Calculated properties

When Zn2Fe3Ge in R-3m (spins parallel) is calculated with DFT (PBEsol), the magnetic moment is 0.96 μB/atom.

We ran DFT (PBEsol) on MnCoIn in I4mm and found that its magnetic moment is 1.63 μB/atom.

When NbCo2Sn in Fm-3m is calculated with SCAN, the magnetic moment is 0.75 μB/atom. Experiment gives it a saturation moment per atom of 0.172 μB.

We ran MS1 on Ca2VO3 in Immm and found that its magnetic moment is 0.00 μB/atom.